Relaxed structures from a DFT study of interstitial Ru in Al7BN8 (Cm)

They can include metastable forms and reference structures, such as a clean host or a free molecule. Learned potentials proposed many of the starting structures, and made any amorphous part.

A periodic cell (Al42B6N48Ru, charge +2), relaxed in r2SCAN with forces of up to 0.32 eV/Å left:
97
Lattice="9.7657 0 0.0055 4.8829 -9.1373 0.0027 -0.0177 0 -10.5579" pbc="T T T"
Al 4.864 -9.136 -10.553
Al 9.887 -9.13 -10.535
Al 5.012 -6.092 -10.544
N 12.913 -6.086 -10.529
N 8.001 -3.054 -10.462
Al 4.869 -3.034 -10.549
Al 9.881 -3.047 -10.511
Al 7.379 -7.699 -9.694
Al 2.49 -4.597 -9.672
Al 7.381 -4.619 -9.675
N 10.397 -4.6 -9.657
Al 2.468 -1.508 -9.662
N 5.502 -7.637 -9.638
N 10.385 -7.586 -9.637
Al 12.262 -7.567 -9.646
N 5.498 -4.535 -9.636
N 5.477 -1.537 -9.62
Al 7.35 -1.54 -9.627
N 10.354 -1.492 -9.622
N 8.036 -4.952 -7.978
N 7.97 -8.004 -7.871
Al 4.959 -7.626 -7.877
Al 9.88 -7.642 -7.875
Al 4.894 -4.599 -7.92
Al 9.858 -4.638 -7.89
Al 4.876 -1.427 -7.883
N 12.831 -7.444 -7.786
N 3.033 -4.694 -7.795
N 2.992 -1.465 -7.796
N 7.908 -1.538 -7.762
Al 9.843 -1.538 -7.847
Al 7.474 -6.488 -7.115
N 10.43 -9.122 -6.967
N 5.597 -6.099 -6.994
N 10.629 -6.115 -7.006
B 12.231 -6.091 -6.99
Al 2.453 -3.079 -6.978
N 10.368 -3.088 -7.008
B 2.454 -0.1 -7.03
N 0.809 -0.01 -7.008
Al 12.26 -9.02 -6.936
N 5.691 -2.836 -6.927
B 7.219 -2.46 -6.801
Ru 6.822 -4.467 -6.28
N 12.742 -6.059 -5.376
N 7.858 -2.849 -5.387
N 2.97 -0.007 -5.401
Al 9.747 -9.1 -5.258
Al 4.848 -6.1 -5.253
N 7.986 -6.07 -5.31
Al 9.912 -6.07 -5.274
Al 9.769 -3 -5.28
Al 4.997 -9.12 -5.244
N 12.885 -9.088 -5.214
N 3.077 -3.039 -5.241
Al 4.908 -2.94 -5.168
N 5.493 -7.567 -4.351
Al 7.361 -7.604 -4.36
N 10.36 -7.599 -4.351
N 5.558 -4.537 -4.384
Al 12.245 -7.604 -4.325
Al 2.45 -4.524 -4.346
N 10.309 -4.516 -4.346
Al 2.467 -1.536 -4.345
N 10.361 -1.524 -4.341
N 5.47 -1.437 -4.301
Al 7.339 -1.383 -4.254
Al 7.462 -4.659 -4.099
Al 4.953 -7.619 -2.566
Al 9.844 -7.589 -2.566
Al 4.954 -4.538 -2.558
Al 9.843 -1.498 -2.554
N 12.808 -7.734 -2.499
N 7.925 -7.483 -2.539
Al 9.887 -4.561 -2.525
N 3.047 -4.446 -2.535
N 3.032 -1.652 -2.516
Al 4.939 -1.508 -2.531
N 7.929 -1.378 -2.461
N 7.977 -4.683 -2.384
N 5.548 -9.122 -1.707
N 10.597 -9.117 -1.719
B 12.224 -9.12 -1.681
N 5.719 -6.076 -1.747
B 7.355 -6.129 -1.677
N 10.449 -6.089 -1.707
Al 12.283 -6.091 -1.69
B 2.458 -3.017 -1.705
N 5.553 -3.033 -1.705
N 10.6 -3.023 -1.712
Al 2.501 -0.002 -1.716
Al 7.391 -3.012 -1.632
N 7.871 -6.149 -0.159
N 12.751 -9.131 -0.091
N 2.994 -3.045 -0.128
Al 9.778 -6.097 0
N 3.152 -0.038 -0.006

A periodic cell (Al42B6N48Ru, charge +4, atomic moments summing to 1.8 μB), relaxed in r2SCAN with forces of up to 0.37 eV/Å left:
97
Lattice="9.7657 0 0.0055 4.8829 -9.1373 0.0027 -0.0177 0 -10.5579" pbc="T T T"
Al 9.718 -0.03 -10.548
N 7.988 -3.052 -10.426
Al 2.685 -1.521 -9.802
Al 2.656 -4.654 -9.738
N 5.328 -4.566 -9.651
Al 7.191 -4.608 -9.7
N 5.349 -1.551 -9.679
Al 7.193 -1.49 -9.715
N 5.472 -7.68 -9.62
Al 7.342 -7.648 -9.623
N 10.34 -7.564 -9.613
Al 12.224 -7.609 -9.633
N 10.444 -4.57 -9.63
N 10.45 -1.524 -9.617
Ru 9.04 -3.023 -8.682
N 2.992 -1.706 -7.997
Al 4.929 -7.572 -7.863
Al 4.876 -1.556 -7.872
Al 9.819 -7.686 -7.842
N 12.806 -7.569 -7.773
N 2.916 -4.793 -7.818
Al 10.695 -4.774 -7.817
Al 4.896 -4.608 -7.845
N 7.74 -4.314 -7.82
N 7.714 -1.782 -7.821
Al 1.138 -1.349 -7.816
N 7.914 -7.663 -7.722
N 10.452 -3.049 -7.074
N 5.533 -6.07 -6.998
Al 7.38 -5.981 -6.963
N 5.535 -3.07 -6.98
N 5.505 -0.072 -7.014
Al 7.359 -0.072 -6.986
N 5.815 -8.948 -6.907
N 10.642 -6.289 -6.913
B 12.249 -6.349 -6.875
Al 2.659 -3.153 -6.944
B 7.128 -3.05 -6.933
B 7.28 -8.612 -6.698
N 7.875 -9.032 -5.377
N 12.77 -6.151 -5.391
N 7.79 -3.044 -5.424
Al 9.783 -9.127 -5.264
Al 4.896 -6.099 -5.255
Al 9.697 -3.045 -5.323
N 7.989 -0.028 -5.272
Al 4.96 -9.115 -5.219
N 7.992 -6.057 -5.247
Al 9.854 -6.12 -5.219
N 3.106 -3.046 -5.228
Al 4.976 -3.048 -5.195
Al 2.472 -4.573 -4.387
N 5.487 -4.599 -4.35
N 10.357 -4.541 -4.421
Al 2.466 -1.525 -4.39
N 5.474 -1.491 -4.355
Al 7.345 -1.5 -4.356
N 10.356 -1.55 -4.422
Al 12.249 -7.682 -4.342
N 5.491 -7.59 -4.329
N 10.375 -7.644 -4.332
Al 7.361 -7.511 -4.287
Al 7.351 -4.58 -4.343
Al 4.94 -7.645 -2.564
Al 9.839 -7.597 -2.564
Al 4.972 -4.578 -2.584
Al 9.815 -4.605 -2.635
N 3.051 -4.462 -2.572
N 3.049 -1.649 -2.566
Al 4.971 -1.528 -2.582
Al 9.817 -1.498 -2.635
N 12.794 -7.772 -2.513
N 7.921 -7.466 -2.486
N 7.914 -4.695 -2.499
N 7.914 -1.409 -2.511
B 2.493 -3.07 -1.935
N 10.626 -3.052 -1.926
Al 7.367 -9.129 -1.729
N 10.589 -9.131 -1.735
B 12.207 -9.133 -1.74
N 5.706 -6.108 -1.734
B 7.323 -6.105 -1.726
N 10.412 -6.07 -1.7
Al 12.25 -6.116 -1.735
N 5.57 -3.054 -1.72
Al 7.42 -3.05 -1.693
N 0.646 -0.031 -1.705
N 2.902 -3.089 -0.245
Al 10.511 -3.052 -0.151
N 7.833 -6.09 -0.084
Al 4.848 -3.063 -0.067
N 7.84 -0.016 -0.104
N 8.021 -9.091 -0.002
Al 9.883 -9.084 -0.01
Al 4.994 -6.168 -0.013
N 12.901 -6.168 -0.013
Al 9.729 -6.079 0.004

A periodic cell (Al42B6N48Ru), relaxed in r2SCAN with forces of up to 0.41 eV/Å left:
97
Lattice="9.7657 0 0.0055 4.8829 -9.1373 0.0027 -0.0177 0 -10.5579" pbc="T T T"
Al 4.916 -3.047 -10.55
N 8.047 -9.135 -10.549
Al 9.904 -9.115 -10.533
Al 5.02 -6.114 -10.537
N 12.928 -6.095 -10.546
N 8.046 -3.046 -10.527
Al 9.941 -3.047 -10.546
Al 7.391 -4.671 -9.778
Al 7.39 -1.422 -9.777
Al 2.563 -4.586 -9.687
N 10.485 -4.6 -9.719
Al 2.563 -1.507 -9.687
N 10.484 -1.493 -9.72
Al 7.4 -7.664 -9.627
N 5.511 -7.647 -9.618
N 10.394 -7.581 -9.617
Al 12.283 -7.568 -9.625
N 5.513 -4.552 -9.623
N 5.511 -1.54 -9.622
N 8.167 -5.14 -8.188
N 8.171 -0.95 -8.189
Al 9.941 -4.727 -7.968
Al 9.945 -1.363 -7.967
N 7.936 -7.88 -7.768
Al 4.948 -7.599 -7.849
Al 9.833 -7.631 -7.846
N 12.816 -7.349 -7.766
N 3.035 -4.645 -7.808
Al 4.967 -4.59 -7.834
Ru 8.003 -3.047 -7.846
N 3.036 -1.454 -7.809
Al 4.965 -1.503 -7.832
N 10.223 -3.045 -7.071
N 5.768 -9.104 -6.984
Al 12.281 -8.993 -6.998
Al 7.398 -6.237 -7
N 5.562 -6.09 -6.979
N 10.648 -6.122 -6.983
B 12.249 -6.082 -6.982
Al 2.424 -3.048 -7.009
B 2.483 -0.004 -6.983
N 5.563 -0.002 -6.979
N 5.683 -3.044 -6.874
B 7.137 -3.044 -6.259
N 12.763 -6.071 -5.381
N 2.996 -0.021 -5.388
Al 9.762 -9.133 -5.267
Al 4.88 -6.096 -5.27
N 8 -6.09 -5.255
Al 9.884 -6.089 -5.263
N 3.039 -3.045 -5.263
Al 9.682 -3.046 -5.251
Al 0.117 -0.001 -5.267
N 8 -0.001 -5.256
Al 4.889 -3.045 -5.149
N 7.778 -3.046 -4.945
N 5.503 -7.595 -4.366
Al 7.381 -7.613 -4.379
N 10.385 -7.632 -4.365
Al 12.263 -7.616 -4.376
Al 2.464 -4.548 -4.36
N 10.354 -4.542 -4.369
Al 2.462 -1.544 -4.359
N 10.353 -1.548 -4.369
N 5.451 -4.606 -4.32
N 5.451 -1.484 -4.32
Al 7.324 -4.7 -4.223
Al 7.325 -1.391 -4.223
N 12.813 -7.716 -2.559
Al 4.959 -7.621 -2.591
Al 9.844 -7.607 -2.589
N 7.932 -7.516 -2.562
Al 9.848 -4.589 -2.574
Al 9.849 -1.501 -2.574
N 7.933 -4.742 -2.462
Al 4.937 -4.567 -2.541
N 3.032 -4.436 -2.525
N 3.031 -1.657 -2.525
Al 4.938 -1.524 -2.541
N 7.935 -1.351 -2.462
N 10.6 -3.044 -1.758
N 5.562 -9.123 -1.732
Al 7.397 -9.134 -1.705
N 10.594 -9.124 -1.736
B 12.253 -9.09 -1.723
N 5.712 -6.102 -1.739
B 7.372 -6.143 -1.726
N 10.446 -6.104 -1.731
Al 12.281 -6.096 -1.703
B 2.472 -3.047 -1.733
N 5.572 -3.046 -1.714
Al 7.414 -3.046 -1.71
N 12.766 -9.054 -0.225
N 7.884 -6.179 -0.228
N 3.053 -3.046 -0.16
Al 4.905 -9.13 -0.011
Al 9.789 -6.099 -0.01

A periodic cell (Al42B6N48Ru, charge -2), relaxed in r2SCAN with forces of up to 0.30 eV/Å left:
97
Lattice="9.7657 0 0.0055 4.8829 -9.1373 0.0027 -0.0177 0 -10.5579" pbc="T T T"
Al 9.875 -9.125 -10.55
Al 4.993 -6.071 -10.529
Al 9.749 -6.105 -10.543
N 12.891 -6.095 -10.522
N 7.984 -3.028 -10.536
Al 2.458 -1.541 -9.799
N 5.509 -7.636 -9.671
Al 7.396 -7.569 -9.725
N 10.419 -7.604 -9.652
N 5.458 -1.543 -9.654
Al 7.333 -1.538 -9.664
N 10.353 -1.536 -9.703
Al 12.275 -7.598 -9.643
Al 2.471 -4.619 -9.634
N 10.353 -4.601 -9.624
N 5.484 -4.53 -9.629
Al 7.364 -4.51 -9.62
N 8.09 -7.205 -8.082
Al 9.738 -1.661 -7.95
N 2.963 -1.649 -7.996
Al 4.994 -7.628 -7.888
Al 4.941 -4.573 -7.861
Al 4.918 -1.501 -7.862
Al 9.875 -7.6 -7.833
N 12.846 -7.495 -7.808
N 3.046 -4.742 -7.807
Al 9.807 -4.615 -7.847
N 7.892 -4.322 -7.778
N 7.878 -1.664 -7.838
B 2.221 -0.576 -7.197
N 0.677 -0.164 -7.166
N 5.534 -6.086 -7.004
N 10.66 -6.084 -7.004
B 12.258 -6.092 -6.994
Al 7.369 -5.947 -6.985
Al 2.477 -3.154 -6.991
N 10.409 -3.094 -7.011
N 5.679 -3.037 -7.025
B 7.33 -3.002 -7.032
N 5.621 -0.032 -7.03
Al 7.441 -0.004 -6.988
Ru 7.866 -8.327 -6.216
N 12.799 -6.059 -5.409
N 7.891 -3 -5.414
Al 5.142 -9.112 -5.294
N 12.986 -9.114 -5.263
Al 4.9 -6.054 -5.28
Al 9.925 -6.123 -5.261
N 3.146 -3.023 -5.267
Al 5.033 -3.004 -5.266
Al 9.781 -3.036 -5.287
Al 9.817 -9.064 -5.193
N 8.039 -6.023 -5.218
Al 12.373 -7.62 -4.355
N 5.523 -4.556 -4.366
Al 2.511 -4.539 -4.372
Al 7.404 -4.518 -4.361
N 10.401 -4.533 -4.368
N 5.583 -1.502 -4.367
Al 7.434 -1.455 -4.377
N 10.415 -1.546 -4.362
N 10.54 -7.565 -4.309
N 5.421 -7.525 -4.293
Al 2.529 -1.57 -4.255
N 8.148 -9.072 -4.187
Al 7.3 -7.432 -4.12
Al 9.817 -7.588 -2.609
Al 9.845 -4.58 -2.591
Al 4.967 -4.539 -2.586
Al 4.934 -1.518 -2.62
Al 9.871 -1.509 -2.584
N 12.82 -7.75 -2.471
Al 4.94 -7.6 -2.521
N 7.937 -4.599 -2.534
N 3.056 -4.498 -2.541
N 7.953 -1.365 -2.518
N 7.911 -7.272 -2.361
N 3.034 -1.811 -2.418
Al 7.453 -9.115 -1.858
N 5.592 -9.128 -1.745
N 10.582 -9.129 -1.748
B 12.235 -9.12 -1.726
N 10.431 -6.081 -1.703
Al 12.263 -6.106 -1.692
N 5.695 -6.041 -1.711
B 2.484 -3.091 -1.702
N 10.586 -3.068 -1.742
N 5.552 -3.023 -1.725
Al 7.388 -2.998 -1.713
B 7.365 -6.014 -1.646
N 7.871 -5.992 -0.134
N 2.987 -3.121 -0.14
N 7.892 -0.005 -0.126
N 8.014 -9.123 -0.03
Al 9.871 -3.082 -0.013
Al 4.881 -3.047 -0.016
Al 0.031 -0.007 -0.031

A periodic cell (Al42B6N48Ru, charge -1, atomic moments summing to 0.9 μB), relaxed in r2SCAN with forces of up to 0.21 eV/Å left:
97
Lattice="9.7657 0 0.0055 4.8829 -9.1373 0.0027 -0.0177 0 -10.5579" pbc="T T T"
N 8.042 -9.121 -10.541
Al 9.898 -9.107 -10.527
Al 5.015 -6.122 -10.531
Al 9.761 -6.083 -10.542
N 12.925 -6.107 -10.539
Al 4.914 -3.045 -10.547
Al 9.946 -3.045 -10.536
Al -0.005 -0.009 -10.546
Al 7.376 -4.654 -9.782
Al 7.377 -1.439 -9.779
Al 2.573 -4.591 -9.671
N 10.502 -4.593 -9.711
Al 2.575 -1.502 -9.67
N 10.503 -1.498 -9.711
N 5.507 -7.649 -9.614
Al 7.397 -7.645 -9.618
N 10.39 -7.579 -9.611
Al 12.28 -7.583 -9.617
N 5.494 -4.557 -9.628
N 5.494 -1.533 -9.627
N 8.193 -5.19 -8.235
N 8.196 -0.904 -8.231
Ru 7.999 -3.046 -7.987
Al 9.94 -4.667 -7.948
Al 9.943 -1.424 -7.946
N 7.935 -7.889 -7.761
Al 4.948 -7.616 -7.842
Al 9.832 -7.614 -7.839
N 12.816 -7.342 -7.76
N 3.054 -4.648 -7.799
Al 4.977 -4.575 -7.818
Al 4.977 -1.516 -7.818
N 3.054 -1.448 -7.799
N 5.769 -9.123 -6.984
N 10.45 -9.134 -6.975
Al 12.287 -8.999 -7.011
Al 7.405 -6.231 -7.015
N 5.567 -6.094 -6.979
N 10.65 -6.103 -6.983
B 12.25 -6.071 -6.985
Al 2.474 -3.048 -6.971
N 10.361 -3.046 -7.002
B 2.486 -0.021 -6.988
N 5.575 -3.044 -6.814
B 7.095 -3.046 -6.388
N 12.764 -6.066 -5.374
N 2.998 -0.028 -5.379
Al 9.765 -9.136 -5.265
N 12.884 -9.136 -5.261
Al 4.882 -6.093 -5.269
N 8.002 -6.093 -5.265
Al 9.884 -6.083 -5.266
Al 9.697 -3.046 -5.264
Al 0.118 -0.007 -5.27
N 3.047 -3.046 -5.213
Al 4.884 -3.046 -5.11
N 7.77 -3.046 -5.043
N 5.502 -7.6 -4.365
Al 7.381 -7.613 -4.386
N 10.384 -7.628 -4.363
Al 12.263 -7.617 -4.382
N 10.349 -4.546 -4.352
N 10.348 -1.544 -4.351
Al 7.332 -4.677 -4.262
N 5.457 -4.616 -4.305
Al 2.457 -4.548 -4.343
Al 2.456 -1.545 -4.343
N 5.457 -1.476 -4.304
Al 7.332 -1.415 -4.261
N 12.805 -7.714 -2.562
Al 4.952 -7.625 -2.588
Al 9.836 -7.603 -2.586
N 7.924 -7.517 -2.565
Al 9.84 -4.588 -2.566
Al 9.84 -1.502 -2.564
N 7.925 -4.741 -2.489
Al 4.939 -4.573 -2.535
N 3.032 -4.442 -2.509
N 3.03 -1.651 -2.509
Al 4.938 -1.517 -2.535
N 7.926 -1.352 -2.488
N 10.605 -3.045 -1.753
N 5.552 -9.124 -1.719
Al 7.388 -9.131 -1.694
N 10.587 -9.119 -1.732
B 12.247 -9.093 -1.73
N 5.705 -6.108 -1.736
B 7.364 -6.139 -1.734
N 10.435 -6.103 -1.717
Al 12.271 -6.099 -1.692
B 2.472 -3.048 -1.72
N 5.569 -3.045 -1.713
Al 7.412 -3.046 -1.736
N 12.757 -9.065 -0.239
N 7.873 -6.166 -0.243
N 3.058 -3.046 -0.151
N 8.076 -3.046 -0.023

A periodic cell (Al42B6N48Ru, charge +1, atomic moments summing to 0.9 μB), relaxed in r2SCAN with forces of up to 0.45 eV/Å left:
97
Lattice="9.7657 0 0.0055 4.8829 -9.1373 0.0027 -0.0177 0 -10.5579" pbc="T T T"
Al 9.909 -9.118 -10.536
Al 5.026 -6.111 -10.539
N 8.047 -3.046 -10.531
Al 7.395 -4.66 -9.8
Al 7.396 -1.433 -9.798
Al 2.562 -4.585 -9.702
N 10.477 -4.6 -9.73
Al 2.563 -1.508 -9.702
N 10.478 -1.491 -9.73
Al 7.399 -7.674 -9.637
N 5.513 -7.647 -9.623
N 10.395 -7.581 -9.62
Al 12.281 -7.556 -9.634
N 5.52 -4.546 -9.621
N 5.52 -1.544 -9.621
N 8.144 -5.033 -8.132
N 8.146 -1.058 -8.132
Al 9.986 -4.747 -7.983
Al 9.988 -1.343 -7.982
Al 4.955 -7.583 -7.855
Al 9.838 -7.647 -7.852
N 7.939 -7.857 -7.777
N 12.821 -7.374 -7.775
N 3.018 -4.648 -7.812
Al 4.954 -4.595 -7.843
Ru 8.03 -3.045 -7.756
Al 4.954 -1.496 -7.843
N 3.021 -1.449 -7.814
N 10.187 -3.046 -7.08
N 5.761 -9.089 -6.988
B 7.366 -9.125 -6.979
Al 12.276 -9.001 -6.989
Al 7.394 -6.229 -6.993
N 5.56 -6.08 -6.982
N 10.643 -6.138 -6.987
B 12.25 -6.103 -6.98
Al 2.43 -3.047 -7.012
N 5.56 -0.012 -6.981
N 5.695 -3.044 -6.875
B 7.086 -3.046 -6.205
N 12.759 -6.077 -5.393
N 2.993 -0.015 -5.398
Al 4.997 -9.132 -5.263
Al 9.76 -9.133 -5.268
Al 4.877 -6.097 -5.271
N 7.999 -6.086 -5.255
Al 9.881 -6.096 -5.261
N 3.031 -3.046 -5.271
N 7.998 -0.005 -5.254
Al 9.683 -3.046 -5.229
Al 4.874 -3.045 -5.132
N 7.769 -3.046 -4.927
N 5.502 -7.592 -4.368
Al 7.38 -7.61 -4.376
N 10.384 -7.637 -4.367
Al 12.262 -7.619 -4.373
Al 2.462 -4.553 -4.364
N 10.353 -4.545 -4.374
Al 2.46 -1.539 -4.363
N 10.352 -1.545 -4.374
N 5.447 -4.607 -4.322
N 5.447 -1.484 -4.321
Al 7.318 -4.712 -4.208
Al 7.319 -1.379 -4.207
N 12.817 -7.719 -2.555
Al 4.964 -7.618 -2.592
Al 9.848 -7.61 -2.59
N 7.936 -7.512 -2.557
Al 9.851 -4.592 -2.577
Al 9.852 -1.499 -2.576
N 7.937 -4.745 -2.455
Al 4.936 -4.566 -2.54
N 3.032 -4.436 -2.532
N 3.03 -1.658 -2.532
Al 4.935 -1.524 -2.539
N 7.938 -1.348 -2.454
N 10.604 -3.045 -1.769
N 5.568 -9.121 -1.74
Al 7.402 -9.135 -1.712
N 10.602 -9.127 -1.734
B 12.256 -9.089 -1.719
N 5.72 -6.099 -1.737
B 7.374 -6.142 -1.722
N 10.451 -6.106 -1.738
Al 12.285 -6.096 -1.709
B 2.474 -3.048 -1.747
N 5.575 -3.045 -1.717
Al 7.416 -3.046 -1.716
N 12.776 -9.052 -0.205
N 7.893 -6.179 -0.209
N 3.05 -3.047 -0.162
Al 4.914 -9.121 -0.028
Al 9.797 -6.108 -0.026
N 12.952 -6.091 0.007
Al 4.933 -3.045 0.001
Al 9.959 -3.046 -0.011
N 3.186 -0.001 0.002

A periodic cell (Al42B6N48Ru, charge +3, atomic moments summing to 0.9 μB), relaxed in r2SCAN with forces of up to 0.22 eV/Å left:
97
Lattice="9.7657 0 0.0055 4.8829 -9.1373 0.0027 -0.0177 0 -10.5579" pbc="T T T"
N 8.001 -9.114 -10.55
N 8.039 -3.051 -10.486
Al 2.614 -1.571 -9.851
Al 2.594 -4.606 -9.775
N 5.375 -4.557 -9.66
Al 7.242 -4.584 -9.673
N 5.407 -1.556 -9.688
Al 7.248 -1.504 -9.705
N 5.479 -7.664 -9.618
Al 7.351 -7.65 -9.628
N 10.344 -7.574 -9.611
Al 12.231 -7.602 -9.638
N 10.416 -4.549 -9.643
N 10.435 -1.52 -9.646
Ru 9.091 -2.994 -8.593
N 2.991 -1.731 -8.038
Al 4.925 -7.577 -7.862
Al 4.899 -4.609 -7.869
Al 4.876 -1.565 -7.901
Al 9.816 -7.684 -7.84
N 12.801 -7.575 -7.779
N 2.907 -4.802 -7.833
Al 10.646 -4.749 -7.809
N 7.719 -4.344 -7.807
N 7.697 -1.766 -7.808
Al 1.125 -1.378 -7.824
N 7.911 -7.664 -7.725
N 5.523 -6.074 -7
Al 7.375 -5.976 -6.956
N 5.538 -3.074 -6.989
N 10.513 -3.051 -6.994
N 5.492 -0.076 -7.02
Al 7.351 -0.08 -6.984
N 5.815 -8.96 -6.917
N 10.64 -6.281 -6.922
B 12.249 -6.329 -6.897
Al 2.677 -3.16 -6.946
B 7.142 -3.063 -6.947
B 7.278 -8.618 -6.703
N 7.875 -9.04 -5.377
N 12.769 -6.142 -5.396
N 7.804 -3.048 -5.406
Al 9.783 -9.132 -5.269
Al 4.895 -6.099 -5.26
Al 9.71 -3.048 -5.299
N 7.99 -0.024 -5.269
Al 4.961 -9.118 -5.226
N 7.995 -6.065 -5.238
Al 9.857 -6.123 -5.223
N 3.125 -3.048 -5.225
Al 4.993 -3.049 -5.204
Al 2.482 -4.569 -4.379
N 5.491 -4.603 -4.35
N 10.366 -4.552 -4.408
Al 2.477 -1.534 -4.383
N 5.479 -1.49 -4.355
Al 7.351 -1.502 -4.357
N 10.367 -1.541 -4.412
Al 12.251 -7.675 -4.348
N 5.491 -7.592 -4.33
N 10.377 -7.646 -4.332
Al 7.362 -7.517 -4.288
Al 7.356 -4.582 -4.34
Al 4.942 -7.636 -2.563
Al 9.841 -7.604 -2.561
Al 4.962 -4.577 -2.585
Al 9.829 -4.606 -2.631
N 3.045 -4.472 -2.565
N 3.044 -1.639 -2.558
Al 4.962 -1.525 -2.584
Al 9.832 -1.495 -2.634
N 12.796 -7.769 -2.517
N 7.924 -7.466 -2.487
N 7.925 -4.698 -2.5
N 7.925 -1.402 -2.515
N 10.616 -3.052 -1.877
B 2.491 -3.076 -1.849
Al 7.377 -9.125 -1.723
N 10.594 -9.134 -1.733
B 12.215 -9.135 -1.732
N 5.709 -6.103 -1.732
B 7.33 -6.099 -1.713
N 10.419 -6.077 -1.7
Al 12.258 -6.117 -1.728
N 5.57 -3.053 -1.738
Al 7.403 -3.048 -1.718
N 0.654 -0.021 -1.711
N 2.983 -3.094 -0.282
Al 10.063 -3.04 -0.171
N 7.846 -6.088 -0.085
Al 4.874 -3.06 -0.066
N 7.856 -0.01 -0.11
Al 9.886 -9.107 -0.001
Al 4.999 -6.141 -0.004
Al 9.737 -6.089 0.006
N 12.897 -6.146 -0.002
Al 9.748 -0.006 0.006

A periodic cell (Al42B6N48Ru, charge +6, atomic moments summing to 1.9 μB), relaxed in r2SCAN with forces of up to 0.25 eV/Å left:
97
Lattice="9.7657 0 0.0055 4.8829 -9.1373 0.0027 -0.0177 0 -10.5579" pbc="T T T"
N 7.993 -9.1 -10.544
Al 9.854 -9.054 -10.53
Al 9.679 -6.039 -10.523
N 2.963 -2.973 -10.482
N 7.81 -3.074 -10.371
Al 3.114 -4.584 -9.657
Al 7.063 -4.648 -9.686
Al 7.239 -1.393 -9.729
N 5.457 -7.711 -9.601
Al 7.345 -7.648 -9.616
Al 12.222 -7.562 -9.622
N 10.355 -7.525 -9.613
N 5.206 -4.572 -9.626
N 10.279 -4.511 -9.577
N 10.428 -1.594 -9.649
N 5.409 -1.483 -9.589
Al 2.625 -1.393 -9.55
Ru 8.944 -3.138 -8.755
N 8.185 -1.413 -8.056
N 7.943 -7.698 -7.779
Al 9.832 -7.67 -7.85
Al 4.952 -7.552 -7.825
Al 10.907 -4.74 -7.837
Al 4.87 -4.553 -7.754
N 2.993 -4.417 -7.849
N 7.692 -4.353 -7.79
Al 4.941 -1.49 -7.799
Al 10.163 -1.279 -7.823
N 12.809 -7.511 -7.72
N 3.014 -1.244 -7.722
N 10.38 -3.044 -7.112
Al 7.383 -6.117 -6.956
N 5.534 -6.044 -6.976
Al 2.546 -2.857 -6.96
Al 7.426 -0.053 -6.971
N 5.589 -0.026 -6.973
N 5.78 -8.974 -6.916
B 7.397 -9.004 -6.912
N 10.69 -6.273 -6.9
N 5.638 -3.046 -6.927
B 12.166 -6.582 -6.706
B 7.072 -3.368 -6.71
N 7.888 -9.098 -5.374
N 12.759 -6.219 -5.365
N 7.784 -3.118 -5.425
Al 9.712 -3.09 -5.341
N 3.075 -3.049 -5.252
Al 4.989 -9.121 -5.216
Al 4.903 -6.124 -5.241
N 7.989 -6.089 -5.238
Al 9.845 -6.13 -5.216
Al 4.932 -3.046 -5.158
N 8.005 -0.064 -5.241
Al 4.909 -0.004 -5.247
Al 2.455 -4.595 -4.451
N 10.348 -4.564 -4.412
N 10.331 -1.583 -4.422
Al 2.457 -1.515 -4.423
N 10.362 -7.652 -4.305
Al 12.24 -7.734 -4.296
N 5.496 -7.606 -4.315
Al 7.377 -7.577 -4.329
N 5.458 -4.608 -4.334
Al 7.334 -4.647 -4.296
N 5.486 -1.51 -4.335
Al 7.351 -1.532 -4.341
Al 4.951 -7.642 -2.561
Al 4.955 -4.561 -2.56
Al 9.809 -4.604 -2.625
N 3.021 -4.423 -2.604
N 3.028 -1.679 -2.601
Al 4.979 -1.526 -2.57
Al 9.808 -1.516 -2.627
N 12.777 -7.757 -2.49
Al 9.819 -7.594 -2.539
N 7.888 -7.477 -2.483
N 7.902 -4.7 -2.475
N 7.904 -1.429 -2.495
B 2.417 -3.048 -2.245
N 10.669 -3.061 -1.931
N 10.569 -9.13 -1.711
B 12.206 -9.092 -1.704
N 5.686 -6.106 -1.734
B 7.309 -6.122 -1.707
N 10.386 -6.064 -1.68
Al 12.226 -6.079 -1.708
Al 7.396 -3.056 -1.668
N 5.541 -3.046 -1.685
N 0.636 -0.043 -1.718
Al 2.481 -0.012 -1.705
N 12.729 -9.096 -0.156
N 7.784 -6.086 -0.083
Al 10.886 -3.097 -0.126
Al 4.996 -6.226 -0.021
N 12.897 -6.129 -0.002
Al 4.862 -2.945 -0.01
Al 9.743 -0.062 0.004
